Simulation summary

Task: estimate the PBEsol result for tetragonal As2Mg4NaP in P4/mmm, no. 123.
Answer: density 2.704 g/cm³, mean distance to the nearest neighbour 2.739 Å, lattice constant a 4.343 Å, lattice constant c 9.799 Å and mean distance from the Na site to its 20 nearest neighbours 3.871 Å

Task: estimate the rVV10 result for tetragonal XeCl2 (xenon(II) chloride) in I4/mmm, no. 139 (remark: doubtful).
Answer: mean electron mass 0.69 electron masses

Task: estimate the HSE06 result for orthorhombic AgAl4CoRu3 in Fmm2, no. 42 (+2.4% biaxial strain in the (001) plane) (remark: doubtful: the average over energy may be far from the value at the Fermi level itself, and can even change the other way).
Answer: density of states within about 0.2 eV of the Fermi level 0.284 states/eV per atom

Task: estimate the SevenNet-0 (machine-learned potential) result for tetragonal Al2FeRh in P4/mmm, no. 123.
Answer: bulk modulus 148 GPa

Q: What does PBEsol give for hexagonal Hf4Ni3 in P6/mmm, no. 191 (remark: without LO-TO splitting)?
A: The top optical phonon is 271 cm⁻¹.

Q: What does HSE06 give for hexagonal KLuO2 in P63/mmc, no. 194 (at 20 GPa)?
A: The calculated band gap is 5.63 eV.

Task: estimate the MS0 result for orthorhombic Ir4Ni2Pd3 in Immm, no. 71.
Answer: density of states within about 0.2 eV of the Fermi level 1.483 states/eV per atom

Task: estimate the PBEsol result for rhombohedral ordered Sc0.4In0.4Al0.2N in R-3m, no. 166 (R-3m order with 25% unlike pairs).
Answer: hole mass (harmonic mean over directions) 0.724 m_e and energy relative to the R-3m order with 0% unlike pairs 11.63 meV/atom

Q: What does PET-OMat-S (machine-learned potential) give for Mg4Ti4FeRu3Ni4 in P-43m?
A: The bulk modulus is 140 GPa.

Q: What does BEEF-vdW give for monoclinic Cd5S2Te4Zn in Cm, no. 8 (-1.5% biaxial strain in the (001) plane)?
A: The calculated band gap is 0.55 eV.

Task: estimate the HSE06 result for tetragonal AlFe2Ta in P4/mmm, no. 123 (on the lattice of VFe2Al).
Answer: lowest optical phonon at the zone centre (negative if imaginary) 206.9 cm⁻¹

Q: What does r2SCAN give for Pd3In in Pm-3m (+3.6% biaxial strain in the (110) plane, other dimensions held)?
A: The mean distance to the nearest neighbour is 2.832 Å, the shortest distance from Pd to its first shell of neighbours is 2.832 Å and the longest distance from Pd to its first shell of neighbours is 2.934 Å.

Q: What does r2SCAN give for monoclinic AsPTa in P2/c, no. 13 (+0.8% uniaxial strain along [010])?
A: The calculated band gap is 0.00 eV.

Q: What does PBEsol give for orthorhombic Co2CrMnZr2 in Cmcm, no. 63 (remark: doubtful)?
A: The lowest optical phonon at the zone centre (negative if imaginary) is 80.44 cm⁻¹.

Q: What does r2SCANh give for orthorhombic LaLiO6Ti2 in Amm2, no. 38?
A: The calculated smallest direct gap is 4.024 eV.

Task: estimate the PBEsol+SOC result for monoclinic Co7K4O16 in P21, no. 4.
Answer: largest spin moment on one atom 2.454 μB and largest orbital moment on one atom, in size 0.145 μB